Relaxed structures from a DFT study of an O vacancy near the interface of amorphous Al2O3 on β-Ga2O3(-201)

They can include metastable forms and reference structures, such as a clean host or a free molecule. Learned potentials proposed many of the starting structures, and made any amorphous part.

A periodic cell (Al48Ga60O161, charge +1, net moment 1 μB), relaxed in r2SCAN:
269
Lattice="10.5862 0 0 0.3246 10.5813 0 0 0 25.3893" pbc="T T T"
Al 0.436 9.915 0.029
Ga 5.95 8.667 0.133
Ga 3.66 6.643 0.227
Ga 9.861 2.235 0.349
Ga 7.807 0.129 0.424
Ga 1.671 4.222 0.435
O 3.36 4.84 0.816
O 5.432 6.928 0.786
O 7.586 9.062 1.037
O 0.969 2.656 1.077
O 0.377 5.5 1.066
O 4.742 9.944 1.105
O 9.572 0.453 1.172
O 3.861 1.899 1.244
O 6.188 4.008 1.165
O 8.37 6.123 1.165
O 6.638 1.425 1.265
O 2.592 7.683 1.284
O 10.471 8.479 1.308
O 1.829 10.418 1.312
O 8.796 3.376 1.398
Ga 6.445 5.873 2.025
Ga 4.325 3.753 2.09
Ga 2.064 1.594 2.231
Ga 1.025 7.176 2.247
Ga 8.678 8.014 2.188
Ga 3.196 9.266 2.172
Ga 5.054 0.785 2.425
Ga 7.26 2.89 2.486
Ga 9.374 4.936 2.476
Ga 10.832 10.104 2.63
O 4.926 5.301 3.129
O 2.751 3.202 3.164
O 7.11 7.35 3.16
O 3.305 0.377 3.302
O 5.495 2.517 3.338
O 9.887 6.707 3.259
O 7.66 4.628 3.36
O 2.063 6.025 3.429
O 4.278 8.181 3.419
O 1.48 8.826 3.408
O 0.617 1.069 3.488
O 9.249 9.439 3.456
O 6.447 10.249 3.512
O 8.319 1.758 3.601
O 10.513 3.921 3.57
Ga 3.775 6.489 3.958
Ga 5.978 8.528 4.016
Ga 1.651 4.352 4.072
Ga 7.786 0.094 4.159
Ga 10.002 2.258 4.155
Ga 9.757 6.884 5.132
Ga 3.195 0.525 5.158
Ga 5.381 2.649 5.196
Ga 7.564 4.769 5.208
Ga 1.383 8.958 5.249
O 4.896 0.962 5.725
O 9.267 5.21 5.734
O 0.851 7.283 5.746
O 7.077 3.084 5.759
O 3.068 9.437 5.757
O 4.23 3.846 5.943
O 1.496 4.491 5.939
O 6.415 5.966 5.946
O 3.669 6.608 5.867
O 5.865 8.712 5.902
O 7.691 0.263 6.001
O 2.067 1.721 5.97
O 9.875 2.394 6.004
O 8.614 8.059 5.952
O 10.798 10.171 5.988
Ga 4.861 5.386 6.939
Ga 4.106 8.356 6.939
Ga 0.509 1.142 6.987
Ga 8.112 2.033 7.017
Ga 2.687 3.259 6.973
Ga 10.296 4.149 6.989
Ga 1.907 6.238 6.954
Ga 7.06 7.493 6.956
Ga 9.238 9.593 6.986
Ga 6.261 10.489 6.975
O 9.325 0.786 8.013
O 6.557 1.449 8.018
O 0.93 2.91 8.001
O 8.742 3.575 8.026
O 3.118 5.031 7.986
O 0.359 5.664 8.012
O 5.288 7.13 7.974
O 2.536 7.784 7.961
O 7.468 9.236 7.992
O 4.725 9.895 7.986
O 1.547 0.08 8.228
O 3.731 2.207 8.219
O 5.899 4.335 8.222
O 8.088 6.435 8.226
O 10.273 8.536 8.231
Ga 3.25 0.517 8.753
Ga 5.416 2.657 8.791
Ga 7.587 4.769 8.806
Ga 9.787 6.855 8.789
Ga 1.391 8.97 8.762
Ga 3.003 5.169 9.847
Ga 5.193 7.266 9.832
Ga 7.366 9.38 9.848
Ga 9.214 0.931 9.863
Ga 0.811 3.063 9.854
O 0.321 1.383 10.428
O 2.51 3.493 10.424
O 6.875 7.707 10.437
O 9.049 9.833 10.435
O 4.687 5.608 10.451
O 5.888 0.017 10.607
O 3.143 0.662 10.622
O 10.236 4.252 10.642
O 1.842 6.354 10.647
O 4.027 8.457 10.604
O 1.27 9.111 10.628
O 8.065 2.131 10.662
O 5.321 2.8 10.664
O 7.491 4.908 10.682
O 9.678 7.001 10.663
Ga 1.378 0.299 11.621
Ga 6.502 1.548 11.646
Ga 2.471 7.892 11.629
Ga 4.66 10.008 11.593
Ga 3.561 2.437 11.661
Ga 8.691 3.678 11.671
Ga 5.728 4.548 11.709
Ga 0.283 5.78 11.671
Ga 7.915 6.646 11.704
Ga 10.105 8.753 11.657
O 10.734 10.3 12.638
O 4.768 1.209 12.714
O 2.024 1.821 12.654
O 4.169 3.974 12.702
O 6.349 6.088 12.717
O 8.551 8.186 12.676
O 2.903 9.63 12.655
O 6.957 3.34 12.777
O 9.138 5.426 12.791
O 0.707 7.545 12.765
O 5.693 8.96 12.82
O 7.53 0.482 12.866
O 9.732 2.615 12.873
O 1.316 4.702 12.859
O 3.466 6.873 12.926
Ga 9.242 0.921 13.337
Ga 0.857 3.017 13.387
Ga 2.986 5.178 13.437
Ga 5.167 7.308 13.396
Ga 7.384 9.373 13.39
Al 2.829 9.754 14.416
Al 4.711 1.267 14.506
Al 6.932 3.433 14.571
Al 9.185 5.496 14.605
Al 0.604 7.649 14.567
O 4.475 10.214 14.942
O 6.332 1.808 15.042
O 1.346 0.275 15.142
O 0.229 5.989 15.12
O 2.198 8.254 15.141
O 9.125 0.992 15.189
O 0.802 2.935 15.226
O 8.585 3.887 15.153
O 5.33 7.46 15.244
O 7.282 9.502 15.247
O 2.93 5.098 15.255
O 8.07 6.699 15.341
O 3.607 2.368 15.392
O 5.783 4.631 15.353
O 10.041 8.783 15.357
Al 6.452 6.271 15.945
Al 1.931 1.742 16.008
Al 7.359 0.659 16.092
Al 4.124 3.983 16.099
Al 5.549 9.105 16.113
Al 10.598 10.369 16.119
Al 9.707 2.717 16.213
Al 1.412 5.167 16.438
Al 8.537 8.36 16.397
Al 2.362 8.303 16.943
O 5.675 0.096 17.095
O 0.139 1.374 17.118
O 8.006 2.151 17.128
O 10.545 4.169 17.186
O 3.968 9.043 17.238
O 8.731 10.135 17.215
O 6.72 7.971 17.308
O 2.784 4.198 17.419
O 1.534 6.779 17.352
O 1.077 9.463 17.433
O 2.639 1.042 17.549
O 9.336 7.243 17.674
O 5.297 3.678 17.754
Al 4.102 0.111 17.932
Al 6.991 3.144 18.212
Al 8.126 6.065 18.206
Al 1.101 0.427 18.281
O 8.317 4.333 18.699
Al 0.342 7.426 18.701
Al 7.788 0.417 18.794
Al 3.889 4.126 18.761
Al 10.146 4.144 18.882
Al 6.55 8.229 19.108
O 6.595 1.766 19.244
O 10.624 5.752 19.546
O 2.063 7.882 19.642
O 4.328 0.412 19.684
O 4.174 5.569 19.694
O 7.41 6.746 19.665
O 4.865 8.321 19.715
O 7.523 9.546 19.683
O 0.368 2.903 19.848
O 9.104 0.648 19.882
O 10.278 8.58 19.916
O 1.139 0.175 19.952
O 3.453 2.918 19.974
Al 3.56 7.158 20.162
Al 5.156 2.009 20.325
Al 1.883 3.066 20.785
Al 4.373 9.688 20.819
Al 10.477 1.26 20.899
Al 1.194 9.1 20.865
Al 9.028 9.568 20.877
O 5.782 3.674 20.958
Al 0.282 5.802 21.3
Al 5.009 5.272 21.359
Al 7.952 6.464 21.357
O 1.641 4.656 21.642
O 9.19 5.189 21.787
O 4.054 6.835 21.836
O 2.877 9.404 21.779
O 1.524 1.827 21.933
O 8.611 7.992 21.905
O 10.57 10.22 21.917
O 5.345 1.437 22.008
O 0.861 7.302 22
O 6.383 6.221 22.057
O 5.521 9.284 22.083
O 9.444 2.182 22.223
O 8.111 10.514 22.309
Al 6.132 0.032 22.763
Al 5.572 3.101 22.788
O 4.26 4.373 22.76
Al 5.458 7.619 22.844
Al 8.852 3.708 22.899
Al 9.225 0.623 23.221
Al 2.617 4.743 23.16
O 7.156 3.68 23.492
Al 3.072 9.389 23.577
Al 1.706 1.705 23.662
Al 0.949 7.345 23.737
Al 8.599 8.259 23.667
O 6.892 7.939 23.991
O 3.025 0.517 24.095
O 2.028 3.391 24.137
O 2.166 6.111 24.21
O 9.834 7.012 24.23
O 4.243 8.144 24.198
O 0.209 1.008 24.347
O 1.493 8.928 24.262
O 5.245 2.396 24.427
O 9.726 4.134 24.39
O 9.385 9.7 24.395
O 6.172 10.474 24.511
O 8.235 1.648 24.671
Al 4.457 0.947 25.157
Al 6.796 2.858 25.164
Al 9.556 5.634 25.298

A periodic cell (Al48Ga60O161, charge +2), relaxed in r2SCAN:
269
Lattice="10.5862 0 0 0.3246 10.5813 0 0 0 25.3893" pbc="T T T"
Al 0.443 9.938 0.034
Ga 5.954 8.687 0.144
Ga 3.666 6.654 0.226
Ga 7.82 0.148 0.436
Ga 9.87 2.258 0.351
Ga 1.678 4.236 0.429
O 3.366 4.852 0.817
O 5.435 6.944 0.793
O 7.592 9.08 1.047
O 0.976 2.676 1.085
O 0.385 5.514 1.075
O 4.742 9.953 1.109
O 9.582 0.473 1.181
O 3.866 1.912 1.246
O 6.197 4.018 1.167
O 8.374 6.135 1.176
O 6.642 1.435 1.271
O 2.597 7.691 1.287
O 10.473 8.492 1.316
O 1.835 10.431 1.316
O 8.812 3.385 1.423
Ga 6.45 5.885 2.023
Ga 4.33 3.763 2.09
Ga 2.068 1.605 2.232
Ga 1.029 7.182 2.243
Ga 8.682 8.024 2.194
Ga 3.199 9.275 2.171
Ga 5.06 0.793 2.419
Ga 7.265 2.899 2.487
Ga 9.38 4.943 2.484
Ga 10.835 10.113 2.634
O 4.933 5.308 3.133
O 2.76 3.208 3.175
O 7.115 7.358 3.167
O 3.309 0.385 3.302
O 5.501 2.523 3.341
O 9.892 6.713 3.268
O 7.665 4.634 3.37
O 2.064 6.036 3.441
O 4.277 8.193 3.431
O 1.485 8.832 3.409
O 0.622 1.076 3.498
O 9.254 9.446 3.468
O 6.444 10.26 3.523
O 8.315 1.77 3.619
O 10.515 3.935 3.593
Ga 3.78 6.496 3.953
Ga 5.981 8.536 4.013
Ga 1.658 4.359 4.072
Ga 7.787 0.101 4.159
Ga 10.003 2.266 4.153
Ga 3.199 0.524 5.15
Ga 9.768 6.877 5.133
Ga 5.388 2.642 5.193
Ga 7.572 4.763 5.212
Ga 1.388 8.955 5.243
O 4.893 0.962 5.741
O 7.075 3.087 5.782
O 9.268 5.213 5.759
O 0.854 7.287 5.765
O 3.066 9.443 5.77
O 1.508 4.493 5.948
O 3.679 6.606 5.875
O 5.87 8.705 5.909
O 7.69 0.251 6.009
O 2.073 1.717 5.977
O 9.873 2.395 6.013
O 4.244 3.839 5.958
O 6.427 5.954 5.968
O 8.623 8.044 5.968
O 10.802 10.163 5.996
Ga 4.868 5.379 6.938
Ga 4.112 8.349 6.928
Ga 0.508 1.14 6.973
Ga 8.115 2.029 7.022
Ga 2.692 3.257 6.966
Ga 10.298 4.146 6.995
Ga 1.917 6.233 6.957
Ga 7.069 7.483 6.955
Ga 9.239 9.585 6.979
Ga 6.264 10.477 6.974
O 9.324 0.776 8.015
O 6.562 1.438 8.022
O 0.932 2.907 8.003
O 3.137 5.031 8.002
O 0.368 5.655 8.023
O 5.296 7.121 7.983
O 2.549 7.778 7.971
O 7.466 9.213 8.007
O 4.728 9.882 7.994
O 8.742 3.572 8.055
O 1.536 0.085 8.229
O 3.728 2.214 8.228
O 10.261 8.533 8.246
O 5.893 4.344 8.268
O 8.077 6.438 8.275
Ga 3.246 0.517 8.715
Ga 1.387 8.968 8.729
Ga 5.421 2.646 8.776
Ga 7.587 4.765 8.83
Ga 9.794 6.844 8.784
Ga 0.813 3.051 9.847
Ga 5.209 7.242 9.821
Ga 9.219 0.908 9.856
Ga 3.029 5.151 9.855
Ga 7.376 9.341 9.853
O 0.32 1.373 10.437
O 2.509 3.485 10.437
O 4.703 5.613 10.529
O 6.865 7.68 10.518
O 9.047 9.815 10.459
O 5.901 0.011 10.568
O 3.139 0.653 10.596
O 10.23 4.235 10.646
O 1.838 6.329 10.625
O 4.057 8.421 10.638
O 1.269 9.099 10.607
O 8.075 2.119 10.656
O 5.333 2.781 10.661
O 9.68 6.974 10.673
O 7.46 4.924 10.753
Ga 4.661 10.035 11.535
Ga 1.382 0.28 11.602
Ga 6.522 1.508 11.621
Ga 3.564 2.417 11.647
Ga 2.438 7.882 11.579
Ga 8.713 3.64 11.683
Ga 5.734 4.477 11.714
Ga 0.303 5.75 11.667
Ga 7.97 6.619 11.718
Ga 10.111 8.729 11.656
O 2.913 9.601 12.636
O 10.759 10.259 12.642
O 4.781 1.197 12.694
O 2.048 1.781 12.654
O 4.179 3.952 12.696
O 8.564 8.145 12.707
O 6.98 3.292 12.773
O 9.138 5.375 12.818
O 0.695 7.51 12.753
O 5.728 9.04 12.77
O 7.556 0.457 12.867
O 9.759 2.567 12.869
O 1.322 4.663 12.862
O 3.394 6.849 12.887
O 6.334 6.114 13.003
Ga 5.017 7.476 13.243
Ga 9.275 0.877 13.347
Ga 0.882 2.969 13.394
Ga 2.99 5.141 13.439
Ga 7.419 9.355 13.406
Al 2.807 9.729 14.393
Al 4.709 1.212 14.483
Al 7.011 3.238 14.557
Al 9.274 5.363 14.639
Al 0.603 7.608 14.557
Al 6.442 6.084 14.886
O 4.471 10.16 14.914
O 6.35 1.665 15.044
O 1.345 0.243 15.135
O 8.644 3.749 15.128
O 0.288 5.939 15.12
O 5.357 7.45 15.116
O 2.2 8.221 15.117
O 9.133 0.924 15.198
O 0.838 2.892 15.23
O 5.826 4.449 15.213
O 2.999 5.08 15.251
O 10.036 8.738 15.346
O 7.293 9.387 15.274
O 3.633 2.317 15.387
O 8.073 6.471 15.373
Al 1.959 1.697 16.018
Al 7.381 0.576 16.121
Al 4.16 3.934 16.088
Al 5.523 9.039 16.054
Al 10.621 10.317 16.119
Al 9.751 2.66 16.24
Al 8.555 8.343 16.441
Al 1.455 5.128 16.455
Al 2.39 8.243 16.92
O 0.169 1.324 17.118
O 8.016 2.11 17.148
O 6.026 10.541 17.107
O 10.557 4.136 17.17
O 4.01 8.95 17.202
O 8.749 10.099 17.236
O 2.786 4.132 17.393
O 1.594 6.729 17.364
O 1.103 9.405 17.427
O 2.672 0.95 17.53
O 6.938 7.734 17.47
O 9.451 7.255 17.635
O 5.304 3.745 17.684
Al 4.129 0.021 17.951
Al 6.98 3.184 18.157
Al 8.072 6.331 18.186
Al 1.127 0.374 18.281
O 8.213 4.526 18.458
Al 3.893 4.15 18.74
Al 0.388 7.457 18.711
Al 7.791 0.461 18.809
Al 10.084 4.233 18.843
O 6.568 1.815 19.204
Al 6.569 8.254 19.191
O 10.615 5.792 19.546
O 2.069 7.904 19.641
O 4.334 0.417 19.683
O 4.186 5.592 19.672
O 4.863 8.36 19.708
O 7.524 9.6 19.712
O 0.307 2.981 19.836
O 7.447 6.787 19.759
O 9.103 0.689 19.889
O 3.442 2.939 19.944
O 10.281 8.61 19.918
O 1.138 0.195 19.954
Al 3.568 7.177 20.151
Al 5.142 2.031 20.32
Al 1.855 3.11 20.746
Al 4.373 9.714 20.843
Al 10.471 1.298 20.899
O 5.777 3.693 20.945
Al 1.189 9.12 20.887
Al 9.035 9.597 20.898
Al 0.286 5.825 21.299
Al 5.017 5.293 21.359
Al 7.968 6.483 21.429
O 1.651 4.689 21.626
O 9.203 5.202 21.805
O 4.069 6.859 21.819
O 2.875 9.425 21.788
O 1.513 1.87 21.904
O 8.627 8.024 21.939
O 10.573 10.248 21.921
O 5.342 1.453 21.999
O 0.864 7.329 22.001
O 6.386 6.226 22.098
O 5.534 9.295 22.085
O 9.445 2.204 22.232
O 8.115 10.547 22.318
Al 6.135 0.052 22.768
Al 5.571 3.119 22.783
O 4.261 4.391 22.752
Al 8.857 3.722 22.915
Al 5.462 7.633 22.86
Al 9.228 0.649 23.231
Al 2.618 4.757 23.151
O 7.157 3.692 23.489
Al 1.702 1.726 23.638
Al 3.071 9.405 23.588
Al 0.952 7.359 23.741
Al 8.605 8.282 23.699
O 6.896 7.96 24.007
O 3.021 0.538 24.086
O 2.025 3.407 24.128
O 2.169 6.122 24.207
O 9.839 7.027 24.243
O 4.241 8.154 24.2
O 0.214 1.031 24.346
O 1.493 8.944 24.269
O 5.242 2.413 24.422
O 9.726 4.144 24.41
O 9.39 9.726 24.408
O 6.164 10.492 24.512
O 8.239 1.67 24.682
Al 4.451 0.967 25.15
Al 6.793 2.871 25.16
Al 9.562 5.649 25.31

A periodic cell (Al48Ga60O161, charge +2), relaxed in r2SCAN:
269
Lattice="10.5862 0 0 0.3246 10.5813 0 0 0 25.3893" pbc="T T T"
Al 0.437 9.911 0.043
Ga 3.657 6.63 0.243
Ga 5.943 8.666 0.163
Ga 9.862 2.24 0.351
Ga 1.673 4.212 0.428
Ga 7.82 0.129 0.458
O 3.363 4.827 0.812
O 5.427 6.924 0.801
O 7.591 9.055 1.042
O 0.973 2.649 1.078
O 0.378 5.485 1.078
O 4.732 9.935 1.115
O 9.577 0.457 1.185
O 3.857 1.889 1.247
O 6.187 3.995 1.165
O 8.364 6.11 1.18
O 6.636 1.417 1.269
O 2.586 7.676 1.287
O 10.468 8.475 1.318
O 1.829 10.411 1.315
O 8.804 3.369 1.421
Ga 6.45 5.868 2.032
Ga 4.327 3.747 2.093
Ga 2.064 1.591 2.235
Ga 8.681 8.009 2.203
Ga 3.189 9.259 2.182
Ga 1.023 7.168 2.25
Ga 5.05 0.783 2.429
Ga 7.261 2.888 2.491
Ga 9.376 4.929 2.494
Ga 10.834 10.102 2.64
O 4.928 5.295 3.131
O 2.756 3.197 3.169
O 7.112 7.348 3.167
O 3.305 0.374 3.307
O 5.498 2.513 3.34
O 9.89 6.704 3.267
O 7.659 4.626 3.368
O 2.065 6.024 3.435
O 4.278 8.18 3.424
O 1.485 8.823 3.412
O 0.621 1.065 3.496
O 9.251 9.437 3.465
O 6.447 10.248 3.513
O 8.317 1.758 3.611
O 10.517 3.92 3.586
Ga 3.779 6.486 3.957
Ga 5.979 8.527 4.018
Ga 1.658 4.349 4.072
Ga 7.785 0.093 4.162
Ga 10.003 2.254 4.155
Ga 9.768 6.887 5.136
Ga 3.204 0.531 5.157
Ga 5.391 2.652 5.194
Ga 7.572 4.772 5.213
Ga 1.394 8.962 5.249
O 4.902 0.969 5.733
O 9.273 5.217 5.745
O 7.082 3.091 5.771
O 0.858 7.291 5.756
O 3.074 9.447 5.766
O 4.244 3.853 5.941
O 1.507 4.499 5.941
O 6.427 5.973 5.947
O 3.679 6.614 5.868
O 5.874 8.718 5.904
O 7.698 0.268 6.005
O 2.079 1.729 5.971
O 9.882 2.4 6.007
O 8.626 8.063 5.956
O 10.809 10.176 5.991
Ga 4.874 5.393 6.931
Ga 4.12 8.362 6.933
Ga 0.518 1.151 6.978
Ga 8.123 2.04 7.017
Ga 2.7 3.269 6.964
Ga 10.308 4.156 6.987
Ga 1.921 6.244 6.951
Ga 7.072 7.498 6.95
Ga 9.248 9.6 6.979
Ga 6.273 10.495 6.974
O 9.335 0.794 8.013
O 6.572 1.454 8.027
O 0.945 2.921 7.999
O 8.758 3.579 8.04
O 3.137 5.041 7.984
O 0.374 5.669 8.018
O 5.305 7.138 7.972
O 2.553 7.79 7.963
O 7.48 9.241 7.992
O 4.739 9.9 7.99
O 1.553 0.098 8.228
O 3.743 2.228 8.221
O 5.911 4.354 8.23
O 8.095 6.45 8.24
O 10.276 8.55 8.237
Ga 3.262 0.533 8.727
Ga 1.401 8.982 8.737
Ga 5.432 2.672 8.779
Ga 7.603 4.778 8.806
Ga 9.801 6.864 8.779
Ga 0.829 3.085 9.842
Ga 3.034 5.184 9.835
Ga 5.226 7.272 9.819
Ga 7.39 9.392 9.838
Ga 9.23 0.949 9.854
O 0.332 1.41 10.431
O 2.525 3.518 10.431
O 4.709 5.628 10.471
O 6.892 7.729 10.462
O 9.061 9.857 10.45
O 5.918 0.033 10.605
O 3.163 0.683 10.602
O 1.868 6.364 10.634
O 4.064 8.463 10.604
O 1.289 9.126 10.608
O 8.093 2.143 10.686
O 5.348 2.828 10.658
O 10.259 4.264 10.654
O 7.512 4.925 10.693
O 9.699 7.014 10.662
Ga 1.4 0.319 11.584
Ga 6.523 1.563 11.635
Ga 3.584 2.462 11.636
Ga 2.494 7.904 11.594
Ga 10.132 8.767 11.635
Ga 4.68 10.03 11.555
Ga 8.716 3.696 11.68
Ga 5.757 4.564 11.711
Ga 0.317 5.791 11.657
Ga 7.949 6.657 11.698
O 2.92 9.648 12.613
O 10.768 10.31 12.634
O 4.798 1.253 12.682
O 2.059 1.829 12.652
O 4.205 3.984 12.724
O 6.379 6.112 12.747
O 0.744 7.555 12.734
O 8.588 8.193 12.69
O 6.982 3.37 12.798
O 9.165 5.446 12.798
O 5.702 9.016 12.833
O 7.54 0.504 12.894
O 9.758 2.634 12.89
O 1.345 4.724 12.871
O 3.477 6.895 12.926
Ga 9.268 0.933 13.313
Ga 5.178 7.348 13.339
Ga 0.892 3.03 13.379
Ga 3.018 5.192 13.443
Ga 7.413 9.381 13.37
Al 2.806 9.815 14.351
Al 4.72 1.378 14.452
Al 0.676 7.65 14.516
Al 6.972 3.464 14.587
Al 9.223 5.514 14.602
O 4.438 10.333 14.869
O 1.369 0.336 15.121
O 6.346 1.837 15.053
O 0.263 6.021 15.118
O 2.242 8.299 15.104
O 9.153 0.984 15.18
O 0.839 2.975 15.227
O 8.622 3.913 15.159
O 5.354 7.572 15.218
O 2.982 5.154 15.272
O 10.137 8.822 15.294
O 7.29 9.451 15.262
O 3.635 2.434 15.395
O 5.858 4.697 15.42
O 8.11 6.71 15.387
Al 6.435 6.362 15.882
Al 5.44 9.266 15.92
Al 1.972 1.792 16.02
Al 7.413 0.67 16.078
Al 4.154 4.029 16.133
Al 10.697 10.417 16.062
Al 9.737 2.746 16.209
Al 8.721 8.366 16.304
Al 1.438 5.179 16.439
Al 2.386 8.309 16.905
O 5.686 0.029 17.07
O 0.175 1.396 17.107
O 8.029 2.166 17.099
O 10.566 4.187 17.18
O 4.006 9.041 17.177
O 8.711 10.093 17.201
O 1.56 6.796 17.347
O 2.79 4.2 17.424
O 1.121 9.487 17.398
O 2.679 1.036 17.542
O 6.687 7.027 17.573
O 9.381 7.31 17.667
O 5.303 3.7 17.752
Al 4.125 0.079 17.947
Al 6.986 3.119 18.191
Al 1.128 0.439 18.276
Al 8.187 6.206 18.347
O 8.261 4.417 18.551
Al 0.379 7.438 18.725
Al 7.728 0.303 18.802
Al 3.885 4.103 18.781
Al 10.108 4.154 18.856
O 6.563 1.717 19.193
Al 6.478 8.003 19.223
O 10.553 5.759 19.544
O 7.456 9.401 19.614
O 4.324 0.359 19.691
O 4.157 5.536 19.726
O 2.031 7.855 19.664
O 4.803 8.252 19.724
O 0.308 2.9 19.832
O 1.095 0.166 19.941
O 9.025 0.576 19.903
O 7.508 6.697 19.871
O 10.26 8.56 19.936
O 3.428 2.872 19.959
Al 3.501 7.102 20.215
Al 5.144 1.974 20.325
Al 1.846 3.039 20.767
Al 4.36 9.642 20.833
Al 10.421 1.228 20.895
O 5.774 3.636 20.945
Al 1.166 9.091 20.893
Al 9.003 9.51 20.912
Al 0.264 5.778 21.308
Al 5.003 5.232 21.386
Al 7.965 6.421 21.54
O 1.634 4.639 21.612
O 2.859 9.378 21.782
O 1.484 1.809 21.919
O 9.204 5.143 21.85
O 4.033 6.79 21.871
O 10.553 10.196 21.925
O 5.334 1.396 22.002
O 0.847 7.274 22.012
O 8.627 7.973 21.99
O 6.355 6.173 22.143
O 5.519 9.23 22.077
O 9.412 2.145 22.219
O 8.088 10.48 22.309
O 4.237 4.313 22.748
Al 5.559 3.056 22.792
Al 6.436 10.571 22.774
Al 8.843 3.654 22.935
Al 5.433 7.586 22.892
Al 2.602 4.722 23.148
Al 9.205 0.597 23.236
O 7.14 3.649 23.493
Al 3.047 9.368 23.59
Al 1.686 1.689 23.651
Al 8.589 8.245 23.747
Al 0.932 7.316 23.753
O 6.876 7.922 24.023
O 3.003 0.498 24.09
O 2.007 3.374 24.124
O 2.147 6.079 24.211
O 4.216 8.124 24.211
O 0.195 0.995 24.347
O 9.821 6.98 24.262
O 1.47 8.907 24.266
O 5.228 2.364 24.428
O 9.718 4.086 24.423
O 9.379 9.695 24.419
O 6.137 10.446 24.512
O 8.223 1.632 24.675
Al 4.432 0.923 25.161
Al 6.773 2.83 25.173
Al 9.55 5.597 25.324
